Calculated properties

| Crystal | Space group | Method | Remark | Formation energy [eV/atom] |
|---|---|---|---|---|
| Mo₃Se₂Te₄ | P6̄m2, no. 187 | r2SCAN meta-GGA | doubtful: it includes the strain energy of another functional's geometry | -0.41 |
| PdAuSn6 | R-3 | r2SCAN meta-GGA | - | -0.06 |